## 4H-carborundum, Cl at the C position next to Ti at the Si position, 4H polytype, charge -1, spin 1, on the quasi-cubic site of C and the quasi-cubic site of Si, about Cs symmetry, nucleus: C with 3 Si at 1.81 to 1.82 Å and 1 Ti at 2.05 Å, 2.05 Å from the atom with the most spin, mean of 3 alike
HSE06 hybrid DFT results
isotropic HFCC for ¹³C: -6.47 MHz
¹³C anisotropic hyperfine parameter b (A∥ = a + 2b): 1.33 MHz
atomic spin population (Voronoi partitioning): 0.037 electrons
net s-electron spin within the atom's projector augmented-wave sphere: -0.002 electrons
net p-electron spin within the atom's projector augmented-wave sphere: -0.001 electrons

## carbon in Fd-3m, Li at a substitutional site, charge -1, spin 1, about Cs symmetry, nucleus: C with 3 C at 1.47 to 1.50 Å and 1 Li at 1.71 Å, 2.84 Å from the atom with the most spin
HSE06 hybrid DFT results
isotropic HFCC for ¹³C: 34.0 MHz
¹³C anisotropic hyperfine parameter b (A∥ = a + 2b): 16.4 MHz
atomic spin population (Voronoi partitioning): 0.259 electrons
net s-electron spin within the atom's projector augmented-wave sphere: 0.015 electrons
net p-electron spin within the atom's projector augmented-wave sphere: 0.174 electrons